First-principles data

Within r2SCAN+rVV10, the reaction MoH(C5H5)2* + H2 → MoH2(C5H5)2* + H* (with that H on an atom that held the fragment) on TiN(111), with a full layer of O in the places of the next N, and H on one O in three, carrying the product of O-H* + MoCp2H2 → O-MoH(C5H5)2* + H2 (supercell area of 0.93 nm²) (remark: not checked against measurements; a product has no bond to the surface, and might desorb; other bonds change too; the precursor's own reaction is doubtful; the reference surface relaxed to a lower form) is found to have an energy change from isolated reactants to adsorbed products, surface annealed of -1.77 eV.

Within r2SCAN+rVV10, the reaction Mo(PhEt)2 → Mo(PhEt)* + PhEt (Mo(PhEt)2 = bis(ethylbenzene)molybdenum) on bare amorphous HfO2 (1.19 nm² cell) (remark: not checked against measurements; one patch of a glass that a learned potential made) is found to have a ΔE_rxn (separated reactants → separated products) of -0.82 eV.

The reaction Hf(NMe2)4 → Hf(NMe2)3* + NMe2* (Hf(NMe2)4 = tetrakis(dimethylamido)hafnium) at a full inhibitor layer of p-toluidine (bound by toluidine → C7H8N* + ½ H2; 1.9 per nm²) on Ru (0001), bare (supercell area of 1.57 nm²) was studied in optB88-vdW//r2SCAN+rVV10 (remark: not checked against measurements; the inhibitors move aside, over an unknown barrier), where its reaction energy to the adsorbed products, relative to the separated reactants equals -0.30 eV.

The reaction Ru(tmm)(CO)3 → Ru(tmm)(CO)2* + CO* (Ru(tmm)(CO)3 = tricarbonyl(trimethylenemethane)ruthenium) at a full inhibitor layer of aniline (bound by aniline → C6H6N* + ½ H2; 3.4 per nm²), less one molecule per cell, on bare WC(0001), ending in W (0.88 nm² cell) was studied in r2SCAN+rVV10 (remark: not checked against measurements; the layer has a lower form), where its reaction energy to the adsorbed products, relative to the separated reactants equals -2.00 eV.

Within optB88-vdW//r2SCAN+rVV10, the reaction Ru(tmm)(CO)3 → Ru(tmm)(CO)2* + CO (Ru(tmm)(CO)3 = tricarbonyl(trimethylenemethane)ruthenium) on β-Si3N4(0001) with 6.0 Cl and 6.0 NH per nm² (1.50 nm² cell) (remark: not checked against measurements) is found to have a reaction energy to the adsorbed products, relative to the separated reactants of 1.02 eV, a ΔE_rxn (separated reactants → separated products) of 1.15 eV and a product desorption energy of 0.14 eV.

Within rev-vdW-DF2//r2SCAN+rVV10, the reaction Ru(EtCp)2 → C14H17Ru* + H* (by C-H scission, on the surface's metal atoms; Ru(EtCp)2 = bis(ethylcyclopentadienyl)ruthenium) on bare (001) surface of tetragonal β-Mo2N-type W2N (supercell area of 1.46 nm²) (remark: not checked against measurements; its electronic state is in doubt; the slab has a lower form) is found to have an energy change from isolated reactants to adsorbed products, surface annealed of -4.03 eV.

Within r2SCAN+rVV10, the reaction Ru(EtCp)2 → C14H17Ru* + H* (by C-H scission; Ru(EtCp)2 = bis(ethylcyclopentadienyl)ruthenium) at a full inhibitor layer of acetic acid (bound by AcOH + OH* → C2H3O2* + H2O; 3.8 per nm²) on model ruthenium native oxide, disordered RuO2 on Ru(0001), OH density 3.8 per nm² (supercell area of 1.57 nm²) (remark: not checked against measurements; one patch of a glass that a learned potential made) is found to have a reaction energy to the adsorbed products, relative to the separated reactants of -0.30 eV.

Within ωB97M-V//r2SCAN+rVV10, the reaction Ru(C5H5)Et(CO)* + H2 → RuH(C5H5)(CO)* + C2H6 on AlN(0001), with NH2 on three in four of the top Al atoms and NH3 on the rest, carrying the product of RuCpEt(CO)2 → Ru(C5H5)Et(CO)* + CO (supercell area of 1.00 nm²) (remark: not checked against measurements; the polar slab has an unscreened field; the precursor's own reaction is doubtful) is found to have a ΔE_rxn (separated reactants → separated products) of -1.01 eV.

Within rev-vdW-DF2//r2SCAN+rVV10, the reaction Ru(tmm)(CO)3 → C7H5O3Ru* + H* (by C-H scission, on the surface's metal atoms; Ru(tmm)(CO)3 = tricarbonyl(trimethylenemethane)ruthenium) on Mo(110) surface covered by half a monolayer of oxygen on triply coordinated sites in a (2×1) pattern (supercell area of 1.12 nm²) (remark: not checked against measurements) is found to have a reaction energy to the adsorbed products, relative to the separated reactants of -0.73 eV.

The reaction MoO2Cl2 → MoO2Cl* + Cl* at a full inhibitor layer of (dimethylamino)trimethylsilane (bound by SiMe3(NMe2) → SiC5H14N* + ½ H2; 2.0 per nm²), less one molecule per cell, on Rh (111), bare (supercell area of 0.99 nm²) was studied in r2SCAN+rVV10 (remark: not checked against measurements; r2SCAN+rVV10's magnetism here may be an artefact), where its reaction energy to the adsorbed products, relative to the separated reactants equals -3.07 eV.

The reaction Ru(PhEt)(Et-chd) → Ru(PhEt)* + Et-chd* (Ru(PhEt)(Et-chd) = (1-ethyl-1,4-cyclohexadiene)(ethylbenzene)ruthenium) at a full inhibitor layer of acetylacetone (enol) (bound by Hacac → C5H7O2* + ½ H2; 2.7 per nm²) on Cu (111), bare (supercell area of 1.48 nm²) was studied in optB88-vdW//r2SCAN+rVV10 (remark: not checked against measurements; the inhibitors move aside, over an unknown barrier), where its reaction energy to the adsorbed products, relative to the separated reactants equals -0.81 eV.

The reaction CH3S* + H2O → MeSH + OH* at a full inhibitor layer of methanethiol (bound by MeSH → CH3S* + ½ H2; 8.1 per nm²) on bare W(110) (1.48 nm² cell) was studied in optB88-vdW//r2SCAN+rVV10 (remark: r2SCAN+rVV10 missed its lab check on layers' densities and losses; other bonds change too), where its ΔE_rxn (separated reactants → separated products) equals 0.68 eV.

The reaction O-H* + Ru(tmm)(CO)3 → O-Ru(CO)3(tmm·H)* (Ru(tmm)(CO)3 = tricarbonyl(trimethylenemethane)ruthenium) at a full inhibitor layer of aniline (bound by aniline + OH* → C6H6N* + H2O; 2.7 per nm²) on OH-terminated a-MoO3 (4.1 OH/nm²) as a model for molybdenum native oxide (supercell area of 1.46 nm²) was studied in HSE06-D3(BJ)//r2SCAN+rVV10 (remark: not checked against measurements; a structure isn't fully relaxed; a surface atom is drawn up, over an unknown barrier; one patch of a glass that a learned potential made), where its reaction energy to the adsorbed products, relative to the separated reactants equals 0.10 eV.

The reaction Ge-H* + MoF6 → Ge-MoF5* + HF on Ge(100)-(2×1) with H-Ge-Ge-H surface dimers (one H per dimer atom) (supercell area of 1.28 nm²) was studied in rev-vdW-DF2//r2SCAN+rVV10 (remark: not checked against measurements), where its ΔE_rxn (separated reactants → separated products) equals 0.11 eV.

Within RPBE//r2SCAN+rVV10, the reaction Hf(MeCp)2Me2 → C14H19Hf* + H* (by C-H scission; Hf(MeCp)2Me2 = dimethylbis(methylcyclopentadienyl)hafnium) on bare TiSi2(001) in the C54 phase (supercell area of 1.57 nm²) (remark: not checked against measurements; other bonds change too; the slab has a lower form) is found to have a reaction energy to the adsorbed products, relative to the separated reactants of 1.04 eV.

Within HSE06-D3(BJ)//r2SCAN+rVV10, the reaction Ru(chd)(CO)2* + H2 → RuH(CO)2(chd·H)* on hydroxylated monoclinic ZrO2(-111), with 4.5 bridging OH per nm², carrying the product of Ru(chd)(CO)3 → Ru(chd)(CO)2* + CO (supercell area of 1.33 nm²) (remark: not checked against measurements; other bonds change too; the path runs on past a lower product; the reference surface relaxed to a lower form) is found to have a reaction energy to the adsorbed products, relative to the separated reactants of 0.53 eV.

Within rev-vdW-DF2//r2SCAN+rVV10, the reaction Si-H* + Hf(MeCp)2Me(OMe) → Si-Hf(MeCp)2(OMe)* + CH4 (Hf(MeCp)2Me(OMe) = methoxo(methyl)bis(methylcyclopentadienyl)hafnium) on 4H-SiC(0001), with one H on each top Si atom (0.98 nm² cell) (remark: not checked against measurements; on the hexagonally stacked one of this polytype's two terraces) is found to have a reaction energy to the adsorbed products, relative to the separated reactants of 0.09 eV, a ΔE_rxn (separated reactants → separated products) of 0.26 eV and a product desorption energy of 0.17 eV.

Within RPBE//r2SCAN+rVV10, the reaction C2H3O2* + H2 → AcOH + H* at a full inhibitor layer of acetic acid (bound by AcOH → C2H3O2* + ½ H2; 5.2 per nm²) on bare c-TaN(100) (distorted) (supercell area of 1.54 nm²) (remark: r2SCAN+rVV10 missed its lab check on layers' densities and losses; a structure isn't fully relaxed; the ideal slab's distortion is peculiar to this cell) is found to have a ΔE_rxn (separated reactants → separated products) of 1.71 eV and a product desorption energy of 0.56 eV.

Within ωB97M-V//r2SCAN+rVV10, the reaction O-H* + Ru(PhEt)(Et-chd) → O-Ru(Et-chd)(PhEt·H)* (Ru(PhEt)(Et-chd) = (1-ethyl-1,4-cyclohexadiene)(ethylbenzene)ruthenium) on a-Si2N2O surface with 1.7 NH2 nm⁻², 3.4 OH nm⁻² and 3.4 NH nm⁻² (supercell area of 1.18 nm²) (remark: not checked against measurements; its edge-sharing tetrahedra may be unusually reactive; one patch of a glass that a learned potential made; the slab has a lower form) is found to have an energy change from isolated reactants to adsorbed products, surface annealed of -0.07 eV.

The reaction Si-H* + MoCl5 → Si-Cl* + MoHCl4 on H-covered Si0.5Ge0.5(100)-(2×1) in which both atoms of every dimer carry one H each (supercell area of 1.22 nm²) was studied in HSE06-D3(BJ)//r2SCAN+rVV10 (remark: not checked against measurements; one random arrangement of the alloy), where its reaction energy to the adsorbed products, relative to the separated reactants equals -1.24 eV, its ΔE_rxn (separated reactants → separated products) equals -0.38 eV and its product desorption energy equals 0.86 eV.

The reaction O-H* + HfCl4 → O-HfCl3* + HCl at a full inhibitor layer of (dimethylamino)trimethylsilane (bound by SiMe3(NMe2) + H* → SiC3H9* + C2H7N; 2.8 per nm²) on hydroxylated wurtzite ZnO(0001), with 5.6 bridging OH per nm² (1.44 nm² cell) was studied in HSE06-D3(BJ)//r2SCAN+rVV10 (remark: not checked against measurements; a surface atom is drawn up, over an unknown barrier; other bonds change too; the polar slab has an unscreened field), where its ΔE_rxn (separated reactants → separated products) equals -1.12 eV.

Within rev-vdW-DF2//r2SCAN+rVV10, the reaction Ru(tmm)(CO)3 → Ru(tmm)(CO)2* + CO (Ru(tmm)(CO)3 = tricarbonyl(trimethylenemethane)ruthenium) at a full inhibitor layer of butanethiol (bound by BuSH + NH2* → C4H9S* + NH3; 3.4 per nm²) on Si(100)-(2×1), with one NH2 and one H on each dimer, and every NH2 on the same side of the row (1.18 nm² cell) (remark: not checked against measurements) is found to have a reaction energy to the adsorbed products, relative to the separated reactants of 1.78 eV and a ΔE_rxn (separated reactants → separated products) of 1.23 eV.

Within rev-vdW-DF2//r2SCAN+rVV10, the reaction MoCl5 → MoCl5* (between the inhibitors) at a full inhibitor layer of butanal (bound by butanal → C4H7O* + ½ H2; 6.1 per nm²), less one molecule per cell, on Co (0001), bare (supercell area of 1.47 nm²) (remark: not checked against measurements; the inhibitors move aside, over an unknown barrier; the reference layer relaxed to a lower form) is found to have a reaction energy to the adsorbed products, relative to the separated reactants of -0.97 eV.

Within ωB97M-V//r2SCAN+rVV10, the reaction O-H* + Mo(NMe2)4 → O-Mo(NMe2)3* + HNMe2 (Mo(NMe2)4 = tetrakis(dimethylamido)molybdenum) at a full inhibitor layer of bis(dimethylamino)dimethylsilane (bound by SiMe2(NMe2)2 + H* → SiC4H12N* + C2H7N; 2.1 per nm²) on a-SiO2 (4.1 OH/nm²) (supercell area of 1.45 nm²) (remark: not checked against measurements; one patch of a glass that a learned potential made; the slab has a lower form) is found to have a reaction energy to the adsorbed products, relative to the separated reactants of -0.54 eV and a ΔE_rxn (separated reactants → separated products) of 0.02 eV.

The reaction Ru(cymene)(chd) → Ru(cymene)* + chd (Ru(cymene)(chd) = (1,3-cyclohexadiene)(p-cymene)ruthenium) on wurtzite CoO(0001) with 5.7 bridging OH per nm² (a model of cobalt's native oxide) (1.40 nm² cell) was studied in HSE06-D3(BJ)//r2SCAN+rVV10 (remark: not checked against measurements), where its reaction energy to the adsorbed products, relative to the separated reactants equals 0.13 eV, its ΔE_rxn (separated reactants → separated products) equals 0.87 eV and its product desorption energy equals 0.74 eV.

Within r2SCAN+rVV10, the reaction C6H6N* + H* → aniline at a full inhibitor layer of aniline (bound by aniline + OH* → C6H6N* + H2O; 3.3 per nm²) on hydroxylated hexagonal La2O3(0001), with 10.0 OH per nm² (1.20 nm² cell) (remark: this method missed its lab check on layers' densities and losses; other bonds change too; the slab has a lower form; the surface has many forms, and lower ones may exist) is found to have a ΔEr (gaseous product desorbed) of 1.44 eV and a product desorption energy of 1.00 eV.

The reaction [C6H5FN]* + MoCl5 → Cl* + [C6H5FN]MoCl4 at a full inhibitor layer of FC6H4NH2 (bound by FC6H4NH2 + OH* → C6H5NF* + H2O; 3.6 per nm²) on a-Al2O3 (7.2 OH/nm²) (supercell area of 1.11 nm²) was studied in r2SCAN+rVV10 (remark: not checked against measurements; in the adsorbed product the ligand only bridges to the surface; one patch of a glass that a learned potential made; the slab has a lower form), where its reaction energy to the adsorbed products, relative to the separated reactants equals 0.31 eV.